DFT results

Nd5CoTe2 in Pbam | r2SCAN+DMFT at 600 K with a fixed double counting | relative change in resistivity for a tenfold reduction in the assumed scattering rate: 86 %
NaWO3 in Pm-3m | r2SCAN+DMFT at 600 K | relative change in resistivity for a tenfold reduction in the assumed scattering rate: 87 %
VCo4Be3 in P4/mmm | r2SCAN+DMFT at 600 K with a fixed double counting | relative change in resistivity for a tenfold reduction in the assumed scattering rate: 88 %
FeAl5 in I4/mcm | r2SCAN+DMFT at 600 K with a fixed double counting | relative change in resistivity for a tenfold reduction in the assumed scattering rate: 81 %
Co6Si2B in P-62m | r2SCAN+DMFT at 600 K with a fixed double counting | relative change in resistivity for a tenfold reduction in the assumed scattering rate: 52 %
Dy5Co2Au in I4/mcm | r2SCAN+DMFT at 600 K with a fixed double counting | relative change in resistivity for a tenfold reduction in the assumed scattering rate: 86 %
FeCo2Ni8 in C2/m, double counting: fixed, bands: r2scan, kelvin: 600 | r2SCAN+DMFT at 600 K with a fixed double counting | relative change in resistivity for a tenfold reduction in the assumed scattering rate: 18 % | thermoelectric power factor S²σ of the paramagnetic phase at 600 K from DMFT: 4.7 μW/(cm K²) | electronic contribution to the thermal conductivity of the paramagnetic phase at 600 K (DMFT): 27.0 W m⁻¹ K⁻¹
Fe4Pt5 in I4/mmm | r2SCAN+DMFT at 600 K with a fixed double counting | relative change in resistivity for a tenfold reduction in the assumed scattering rate: 7 % | thermoelectric power factor S²σ of the paramagnetic phase at 600 K from DMFT: 1.7 μW/(cm K²) | electronic contribution to the thermal conductivity of the paramagnetic phase at 600 K (DMFT): 18.5 W m⁻¹ K⁻¹
ZrCoGa in P-62m | r2SCAN+DMFT at 600 K with a fixed double counting | relative change in resistivity for a tenfold reduction in the assumed scattering rate: 83 %
Zr2FeNi6 in C2/m, double counting: fixed, bands: r2scan, kelvin: 600 | r2SCAN+DMFT at 600 K with a fixed double counting | relative change in resistivity for a tenfold reduction in the assumed scattering rate: 31 % | electronic contribution to the thermal conductivity of the paramagnetic phase at 600 K (DMFT): 17.5 W m⁻¹ K⁻¹
Mn2Co3Al in Cmmm, j: 0.9, double counting: fixed, bands: r2scan, kelvin: 600 | r2SCAN+DMFT at 600 K with J = 0.9 eV and a fixed double counting | relative change in resistivity for a tenfold reduction in the assumed scattering rate: 9 % | thermoelectric power factor S²σ of the paramagnetic phase at 600 K from DMFT: 1.5 μW/(cm K²) | electronic contribution to the thermal conductivity of the paramagnetic phase at 600 K (DMFT): 9.3 W m⁻¹ K⁻¹
FeCoB2 in Pmc2_1 | r2SCAN+DMFT at 600 K with a fixed double counting | relative change in resistivity for a tenfold reduction in the assumed scattering rate: 38 % | electronic contribution to the thermal conductivity of the paramagnetic phase at 600 K (DMFT): 8.2 W m⁻¹ K⁻¹
MnGe2 in I4/mcm | r2SCAN+DMFT at 600 K with a fixed double counting | relative change in resistivity for a tenfold reduction in the assumed scattering rate: 21 % | electronic contribution to the thermal conductivity of the paramagnetic phase at 600 K (DMFT): 14.0 W m⁻¹ K⁻¹
Mn3Co3Ga2 in R3m, double counting: fixed, bands: r2scan, kelvin: 600 | r2SCAN+DMFT at 600 K with a fixed double counting | relative change in resistivity for a tenfold reduction in the assumed scattering rate: 4 % | thermoelectric power factor S²σ of the paramagnetic phase at 600 K from DMFT: 0.4 μW/(cm K²) | electronic contribution to the thermal conductivity of the paramagnetic phase at 600 K (DMFT): 6.5 W m⁻¹ K⁻¹
FeCoSi in Pnma, j: 1.2, double counting: fixed, bands: r2scan, kelvin: 600 | r2SCAN+DMFT at 600 K with J = 1.2 eV and a fixed double counting | relative change in resistivity for a tenfold reduction in the assumed scattering rate: 5 % | thermoelectric power factor S²σ of the paramagnetic phase at 600 K from DMFT: 0.0 μW/(cm K²) | electronic contribution to the thermal conductivity of the paramagnetic phase at 600 K (DMFT): 10.0 W m⁻¹ K⁻¹
ErFeAl in Amm2 | r2SCAN+DMFT at 600 K with a fixed double counting | relative change in resistivity for a tenfold reduction in the assumed scattering rate: 8 % | thermoelectric power factor S²σ of the paramagnetic phase at 600 K from DMFT: 0.1 μW/(cm K²) | electronic contribution to the thermal conductivity of the paramagnetic phase at 600 K (DMFT): 9.6 W m⁻¹ K⁻¹
Nd2CoOs3 in R-3m | r2SCAN+DMFT at 600 K with a fixed double counting | relative change in resistivity for a tenfold reduction in the assumed scattering rate: 82 %
Fe4GaAl3 in Pmmm | r2SCAN+DMFT at 600 K with a fixed double counting | relative change in resistivity for a tenfold reduction in the assumed scattering rate: 20 % | thermoelectric power factor S²σ of the paramagnetic phase at 600 K from DMFT: 0.2 μW/(cm K²) | electronic contribution to the thermal conductivity of the paramagnetic phase at 600 K (DMFT): 14.4 W m⁻¹ K⁻¹
Fe3Co in P4/mmm | r2SCAN+DMFT at 600 K with a fixed double counting | relative change in resistivity for a tenfold reduction in the assumed scattering rate: 11 % | thermoelectric power factor S²σ of the paramagnetic phase at 600 K from DMFT: 0.0 μW/(cm K²) | electronic contribution to the thermal conductivity of the paramagnetic phase at 600 K (DMFT): 20.6 W m⁻¹ K⁻¹
FeCoNi3 in Cmcm | r2SCAN+DMFT at 600 K with a fixed double counting | relative change in resistivity for a tenfold reduction in the assumed scattering rate: 13 % | thermoelectric power factor S²σ of the paramagnetic phase at 600 K from DMFT: 4.1 μW/(cm K²) | electronic contribution to the thermal conductivity of the paramagnetic phase at 600 K (DMFT): 22.6 W m⁻¹ K⁻¹
MnCoGa in I4mm | r2SCAN+DMFT at 600 K with a fixed double counting | relative change in resistivity for a tenfold reduction in the assumed scattering rate: 8 % | thermoelectric power factor S²σ of the paramagnetic phase at 600 K from DMFT: 1.5 μW/(cm K²) | electronic contribution to the thermal conductivity of the paramagnetic phase at 600 K (DMFT): 8.1 W m⁻¹ K⁻¹
rhombohedral Y2Co17 | r2SCAN+DMFT at 600 K with a fixed double counting | relative change in resistivity for a tenfold reduction in the assumed scattering rate: 18 % | electronic contribution to the thermal conductivity of the paramagnetic phase at 600 K (DMFT): 21.1 W m⁻¹ K⁻¹
Y2FeCo2 in Immm, j: 1.1, double counting: fixed, bands: r2scan, kelvin: 600 | r2SCAN+DMFT at 600 K with J = 1.1 eV and a fixed double counting | relative change in resistivity for a tenfold reduction in the assumed scattering rate: 23 % | thermoelectric power factor S²σ of the paramagnetic phase at 600 K from DMFT: 0.2 μW/(cm K²) | electronic contribution to the thermal conductivity of the paramagnetic phase at 600 K (DMFT): 12.8 W m⁻¹ K⁻¹
L12 FeNi3, double counting: fixed, bands: pbesol, kelvin: 600 | PBEsol+DMFT at 600 K with a fixed double counting | relative change in resistivity for a tenfold reduction in the assumed scattering rate: 23 % | electronic contribution to the thermal conductivity of the paramagnetic phase at 600 K (DMFT): 18.3 W m⁻¹ K⁻¹
layered perovskite distrontium ruthenate in I4/mmm, double counting: following, bands: r2scan, kelvin: 600 | r2SCAN+DMFT at 600 K | relative change in resistivity for a tenfold reduction in the assumed scattering rate: 37 % | electronic contribution to the thermal conductivity of the paramagnetic phase at 600 K (DMFT): 6.1 W m⁻¹ K⁻¹
Lu2Co12P7 in P-6, double counting: fixed, bands: pbesol, kelvin: 600 | PBEsol+DMFT at 600 K with a fixed double counting | relative change in resistivity for a tenfold reduction in the assumed scattering rate: 37 % | thermoelectric power factor S²σ of the paramagnetic phase at 600 K from DMFT: 2.9 μW/(cm K²) | electronic contribution to the thermal conductivity of the paramagnetic phase at 600 K (DMFT): 5.6 W m⁻¹ K⁻¹
Mn6FeCo in P4/mmm | r2SCAN+DMFT at 600 K with a fixed double counting | relative change in resistivity for a tenfold reduction in the assumed scattering rate: 7 % | thermoelectric power factor S²σ of the paramagnetic phase at 600 K from DMFT: 0.0 μW/(cm K²) | electronic contribution to the thermal conductivity of the paramagnetic phase at 600 K (DMFT): 16.2 W m⁻¹ K⁻¹
Mn7Co in Im-3m | r2SCAN+DMFT at 600 K with a fixed double counting | relative change in resistivity for a tenfold reduction in the assumed scattering rate: 4 % | thermoelectric power factor S²σ of the paramagnetic phase at 600 K from DMFT: 0.3 μW/(cm K²) | electronic contribution to the thermal conductivity of the paramagnetic phase at 600 K (DMFT): 11.8 W m⁻¹ K⁻¹
Tl2Ru2O7 in Fd-3m | r2SCAN+DMFT at 600 K | relative change in resistivity for a tenfold reduction in the assumed scattering rate: 10 % | electronic contribution to the thermal conductivity of the paramagnetic phase at 600 K (DMFT): 4.4 W m⁻¹ K⁻¹ | thermoelectric power factor S²σ of the paramagnetic phase at 600 K from DMFT: 0.7 μW/(cm K²)
CaMn4Al8 in I4/mmm | r2SCAN+DMFT at 600 K with a fixed double counting | relative change in resistivity for a tenfold reduction in the assumed scattering rate: 14 % | electronic contribution to the thermal conductivity of the paramagnetic phase at 600 K (DMFT): 11.8 W m⁻¹ K⁻¹
Sc5ZrCo4 in P4/mmm | r2SCAN+DMFT at 600 K with a fixed double counting | relative change in resistivity for a tenfold reduction in the assumed scattering rate: 82 %
fcc cobalt, double counting: fixed, bands: r2scan, kelvin: 600 | r2SCAN+DMFT at 600 K with a fixed double counting | relative change in resistivity for a tenfold reduction in the assumed scattering rate: 60 %